First-principles data

Within DFT-LDA, a sheet of WSSe (under -1% of biaxial strain in its plane) (remark: doubtful) is found to have an E_vac − E_VBM of 5.30 eV.
Within HSE06@PBE, a (010)-oriented InGaAlP3 surface [Cm, No. 8] (slab thickness = 5.9 Å) is found to have an electron affinity (EA) of 4.70 eV.